Compound; Symmetry; Theory; Result
silver bismuth tungstate; I-4, no. 82; HSE06; volume 13.7 Å³ per atom
KIr4ZnGaAs2; P4/mmm, no. 123; r²SCAN; net magnetic moment 0.00 μB per atom
Mn6CoGe6; P6/mmm; r²SCAN; "density 7.51 g/cm³; energy above competing phases 145 meV/atom; cohesive energy 3.67 eV/atom; states at Fermi level 0.47 per eV per atom"
Mn2PdO4; Imma; r²SCAN; volume 11.3 Å³ per atom
MnO(OH)·H2O; P21, no. 4; r²SCAN; net magnetic moment 0.00 μB per atom
CoRuO3; R-3; r²SCAN+U; net magnetic moment 0.20 μB per atom
Ti2VC3; I4/mmm, no. 139; r²SCAN, from the elastic constants; "longitudinal sound speed of a polycrystal 10.32 km/s; shear sound speed of a polycrystal 6.29 km/s; Debye temperature from the elastic constants 970 K"
lithium beryllium phosphate; Pna21, no. 33; G0W0@r²SCAN, before the exciton; calculated band gap by G0W0, before the exciton 10.18 eV
Ca4Mn3O7; R-3m; r²SCAN+U; formation energy -2.70 eV per atom
Fe6ZnGa; Fm-3m, no. 225; r²SCAN; "density 8.10 g/cm³; energy above competing phases 13 meV/atom; cohesive energy 4.10 eV/atom; states at Fermi level 0.42 per eV per atom"
Na2Sc2As2O; I4/mmm, no. 139; HSE06; calculated band gap 0.09 eV
CsCuWSe4; Pma2, no. 28; HSE06; calculated band gap 1.78 eV
Y2HfO5; Cm, no. 8; HSE06; net magnetic moment 0.00 μB per atom
ammonium hydride; F-43m, no. 216; r²SCAN; "density 0.56 g/cm³; cohesive energy 2.84 eV/atom"
LiV2H6; I4/mmm; r²SCAN; calculated band gap 0.00 eV
CeOsIr; Imma, no. 74; r²SCAN; calculated band gap 0.00 eV